DFT results

Q: What does r2SCAN on r2SCAN+rVV10 geometries give for a surface Mo atom (bonded to O and 10 Mo, and to Cl of the adsorbate; 1.1 Å below the adsorbate-free surface's top heavy atom; one of 4 alike) beside reacted TaCl5 (split into Cl4Ta (on Mo and O) and Cl (on Mo)) on (110) surface of molybdenum with a 2×1 superstructure of oxygen in threefold hollows at half-monolayer coverage (coverage 0.89 per nm²) (remark: other products may be lower)?
A: The net Bader charge of the molybdenum atom in the ground state is 0.51 e, the Bader charge on Mo in the core-hole state, including the charge of the hole is 0.07 e and the difference between the highest and lowest initial-state Mo 3d5/2 shifts of like atoms is 0.21 eV.